First-principles data

crystal & space group & experiment & method & result \\
\hline
PtAu & P$\bar{6}$m2, #187 & - & DFT-LDA & V/N 15.7 Å3/atom \\
ZrSiO4 & I41/amd & band gap = 6.5 eV (body-centred tetragonal, approximate experimental value) & HSE06 hybrid DFT & calculated E$_{g}$ 6.55 eV \\